We ran HISS on oxygen atom at a regular site near the amorphous HfO2/amorphous In3GaZn2O8 interface (5.5 Å into the amorphous HfO2 from interface 1, total charge +1, reaction: O-H → H on another O, sought towards the channel's middle) (remark: one path at one site in one model; not checked against measurements) and found that its barrier for the forward reaction is 0.38 eV. We ran DFT-HSE06 on an O vacancy near the interface of amorphous Al2O3 on amorphous InGaZnO4 (1.6 Å into the amorphous InGaZnO4 from interface 2, total charge +1, reaction: H in the O vacancy → the vacancy + H on a nearby anion) (remark: one path at one site in one model; not checked against measurements) and found that its barrier for the forward reaction is 1.55 eV. When an interfacial Ge dangling bond (Si₂Ge back-bonds) at SiO2 on unstrained Si0.75Ge0.25(001) (0.9 Å into the Si0.75Ge0.25 from interface 1, total charge +1, reaction: Ge-H + H in a bond of the channel → bare Ge + H2) is calculated with DFT-r2SCAN (remark: one path at one site in one model; the same calculation in HSE06 missed its lab check), the barrier for the forward reaction is 0.99 eV, the activation energy of the reverse reaction is 0.26 eV and the reaction energy (negative = exothermic) is 0.73 eV. When a regular O atom near the interface of amorphous Al2O3 on bixbyite In2O3(001) (0.1 Å into the amorphous Al2O3 from interface 1, total charge +1, reaction: O-H → H on another O, sought towards the channel's middle) is calculated with HISS (remark: one path at one site in one model; not checked against measurements), the barrier for the forward reaction is 0.05 eV, the activation energy of the reverse reaction is 0.74 eV and the reaction energy (negative = exothermic) is -0.68 eV. We ran DFT-r2SCAN on a germanium dangling bond back-bonded to three oxygen atoms near the interface of GeO2 with Ge(001) (3.7 Å into the amorphous GeO2 from interface 2, total charge 0, reaction: Ge• + H2 → Ge-H + H) (remark: one path at one site in one model; not checked against measurements) and found that its barrier for the forward reaction is 1.21 eV, its activation energy of the reverse reaction is 0.12 eV and its reaction energy (negative = exothermic) is 1.09 eV. We ran DFT-r2SCAN on a near-interface Si dangling-bond defect backed by one Si and two O in SiO2 on Si(111) (1.4 Å into the amorphous SiO2 from interface 1, total charge 0, reaction: Si• + NH3 → Si-NH2 + H) (remark: one path at one site in one model; the released atom ends up bonded, not free; an end point may not be fully relaxed; more than one step, with one saddle converged; not checked against measurements) and found that its barrier for the forward reaction is 0.13 eV. When missing O atom near the interface of amorphous SiO2 with amorphous InGaZnO4, atomistic model 2 (0.5 Å into the amorphous SiO2 from interface 2, total charge +2, reaction: H in the O vacancy + H on a nearby anion → the vacancy + H2) is calculated with DFT-r2SCAN (remark: one path at one site in one model; the reactants have a lower arrangement; not checked against measurements), the barrier for the forward reaction is 0.22 eV and the reaction energy (negative = exothermic) is -0.45 eV. When intact Zn–O bond near the amorphous HfO2/amorphous InGaZnO4 interface (0.4 Å into the amorphous HfO2 from interface 1, total charge 0, reaction: Zn-O + H2O → Zn-OH + H-O) is calculated with DFT-HSE06 (remark: one path at one site in one model; not checked against measurements), the barrier for the forward reaction is 1.42 eV, the activation energy of the reverse reaction is 1.65 eV and the reaction energy (negative = exothermic) is -0.23 eV. We ran RPBE on an N DB with three Ga back bonds near the Al2O3/(0001) GaN interface (1.1 Å into the GaN from interface 2, the N face, (000-1), of GaN against Al2O3, total charge 0, reaction: N• + H2 → N-H + H) (remark: one path at one site in one model; the start was held apart, and is no minimum; the released atom ends up bonded, not free; a doubtful saddle; no saddle lies above both ends; not checked against measurements) and found that its barrier for the forward reaction is 0.00 eV. When a near-interface Si dangling bond with three Si back-bonds at Si2N2O/Si(001) (1.0 Å into the Si from interface 2, total charge +1, reaction: Si-H + H on an anion → bare Si + H2) is calculated with HISS (remark: one path at one site in one model; the H2 is bound to the site; the same calculation in HSE06 missed its lab check), the barrier for the forward reaction is 0.93 eV, the activation energy of the reverse reaction is 0.24 eV and the reaction energy (negative = exothermic) is 0.70 eV. We ran RPBE on a Si dangling bond (backed by two N and one O) near the interface of Si4O5N2 on Si(001) (4.1 Å into the amorphous Si4O5N2 from interface 1, total charge 0, reaction: Si-H + H′2 → Si-H′ + HH′) (remark: one path at one site in one model; not checked against measurements) and found that its barrier for the forward reaction is 1.87 eV, its activation energy of the reverse reaction is 3.09 eV and its reaction energy (negative = exothermic) is -1.21 eV. When near-interface oxygen vacancy in a-HfO2/a-Al2O3 (0.1 Å into the amorphous Al2O3 from interface 1, total charge +2, reaction: H in the O vacancy + H on a nearby anion → the vacancy + H2) is calculated with DFT-r2SCAN (remark: one path at one site in one model; more than one step, with one saddle converged; not checked against measurements), the barrier for the forward reaction is 0.71 eV and the activation energy of the reverse reaction is 1.10 eV. We ran LC-ωPBE on a dangling bond on an N atom bonded to two Si, near Si3N4/polar-GaN interfaces (5.2 Å into the amorphous Si3N4 from interface 1, the Ga face, (0001), of GaN against Si3N4, total charge 0, reaction: N• + H2 → N-H + H) (remark: one path at one site in one model; not checked against measurements) and found that its barrier for the forward reaction is 0.69 eV, its activation energy of the reverse reaction is 1.02 eV and its reaction energy (negative = exothermic) is -0.33 eV. When near-interface oxygen vacancy in a-HfO2/a-In2O3 (1.0 Å into the amorphous HfO2 from interface 1, total charge +1, reaction: H in the O vacancy → the vacancy + H on a nearby anion) is calculated with HISS (remark: one path at one site in one model; not checked against measurements), the barrier for the forward reaction is 1.80 eV, the activation energy of the reverse reaction is 1.89 eV and the reaction energy (negative = exothermic) is -0.08 eV. When an S vacancy near the interface of amorphous SiO2 on monolayer MoS2 (1.5 Å into the monolayer MoS2 from interface 1, total charge 0, reaction: the S vacancy + H2 → 2 H on its cations) is calculated with HISS (remark: one path at one site in one model; a higher saddle may be missing; a lower spin state wasn't relaxed; not checked against measurements), the barrier for the forward reaction is 0.56 eV and the activation energy of the reverse reaction is 0.86 eV. We ran DFT-HSE06 on nitrogen vacancy near the interface of (0001)-oriented Al0.25Ga0.75N with Al2O3 (4.0 Å into the Al0.25Ga0.75N from interface 1, the Ga face, (0001), of Al0.25Ga0.75N against Al2O3, total charge +2, reaction: H in the N vacancy → the vacancy + H on a nearby anion) (remark: one path at one site in one model; not checked against measurements) and found that its barrier for the forward reaction is 2.32 eV. We ran DFT-r2SCAN on near-interface oxygen vacancy in a-Al2O3/a-InGa3Zn2O8 (0.7 Å into the amorphous Al2O3 from interface 1, total charge +2, reaction: H in the O vacancy + H on a nearby anion → the vacancy + H2) (remark: one path at one site in one model; not checked against measurements) and found that its barrier for the forward reaction is 0.77 eV, its activation energy of the reverse reaction is 0.49 eV and its reaction energy (negative = exothermic) is 0.28 eV. We ran RPBE on an O vacancy near the interface of amorphous Al2O3 on amorphous InGaZn4O7 (6.4 Å into the amorphous InGaZn4O7 from interface 1, total charge 0, reaction: the O vacancy + H2 → 2 H on its cations) (remark: one path at one site in one model; not checked against measurements) and found that its barrier for the forward reaction is 0.90 eV, its activation energy of the reverse reaction is 1.05 eV and its reaction energy (negative = exothermic) is -0.15 eV. We ran DFT-HSE06 on near-interface oxygen vacancy in a-HfO2/a-InGa3Zn2O8 (0.1 Å into the amorphous HfO2 from interface 2, total charge +2, reaction: H in the O vacancy + H on a nearby anion → the vacancy + H2) (remark: one path at one site in one model; an end point may not be fully relaxed; the reactants have a lower arrangement; not checked against measurements) and found that its barrier for the forward reaction is 0.50 eV. We ran DFT-r2SCAN on near-interface V_O for SiO2 on the polar c-plane faces of 4H-SiC (0.9 Å into the amorphous SiO2 from interface 1, the Si face, (0001), of 4H-SiC against SiO2, total charge +1, reaction: Si-H-Si → Si-Si + H on a nearby anion) (remark: one path at one site in one model; not checked against measurements) and found that its barrier for the forward reaction is 2.41 eV. When Si_2O≡Si dangling bond near the interface in Si(001)/SiO2/HfO2 (0.6 Å into the Si from interface 1, the upper (001) face of Si against SiO2, total charge 0, reaction: Si-H + H2O → Si-OH + H2) is calculated with DFT-HSE06 (remark: one path at one site in one model; the molecule starts bonded to another atom; not checked against measurements), the barrier for the forward reaction is 3.34 eV. When an O vacancy near the interface of monoclinic ZrO2(001) on amorphous SiO2 (0.2 Å into the monoclinic ZrO2 from interface 1, total charge +1, reaction: H in the O vacancy → the vacancy + H on a nearby anion) is calculated with DFT-r2SCAN (remark: one path at one site in one model; a route with other bond changes is lower; not checked against measurements), the barrier for the forward reaction is 2.44 eV and the activation energy of the reverse reaction is 0.61 eV. When the oxygen monovacancy in the near-interface region of HfO2/SiO2 on (001) Si0.5Ge0.5 under Si-matched in-plane strain (0.3 Å into the Si0.5Ge0.5 from interface 1, the upper (001) face of Si0.5Ge0.5 against SiO2, total charge 0, reaction: Si-Si + H2 → Si-H + H-Si) is calculated with DFT-r2SCAN (remark: one path at one site in one model; not checked against measurements), the barrier for the forward reaction is 2.37 eV, the activation energy of the reverse reaction is 1.50 eV and the reaction energy (negative = exothermic) is 0.87 eV. When a dangling bond of N3≡Ga• type near the SiO2 interface with both polar faces of Al0.25Ga0.75N (0.6 Å into the Al0.25Ga0.75N from interface 1, the metal face, (0001), of Al0.25Ga0.75N against SiO2, total charge 0, reaction: Ga• + HF → Ga-F + H) is calculated with r2SCAN+rVV10 (remark: one path at one site in one model; the released atom ends up bonded, not free; an end point may not be fully relaxed; a doubtful saddle; no saddle lies above both ends; more than one step, with one saddle converged; not checked against measurements), the barrier for the forward reaction is 0.00 eV.